Ru(0001) with one hcp-bound O atom per four top-layer Ru atoms (2×2 periodicity), surface Ru atom (bonded to O and 9 Ru, and to C of the adsorbate; 1.1 Å below the adsorbate-free surface's top heavy atom) beside intact adsorbed butanal, adsorbed at an areal density of 0.99/nm²
functional: r2SCAN ΔSCF on r2SCAN+rVV10 geometries
remark: its lab check passed, but had no case like this
Ru 3d5/2 core-level binding energy (CLBE, Fermi-level reference, aligned to one measured peak): 279.99 eV
E$_B$(Ru 3d5/2) − E$_B$(substrate Ru 3d5/2): -0.01 eV
initial-state component of the Ru 3d5/2 binding energy shift with respect to the substrate line: -0.02 eV
core-hole screening contribution to the Ru 3d5/2 BE shift relative to the substrate signal: 0.01 eV